Simulation summary

Task: estimate the r2SCAN result for Pd impurity at the Σ5 (310)[001] symmetric tilt grain boundary in face-centered cubic Cu (solute on the Cu site 1.1 Å away from the interface plane, boundary area of 0.81 nm² per solute atom) (remark: this method missed its lab check).
Answer: segregation energy from a substitutional site in bulk Cu (negative if bound) 0.07 eV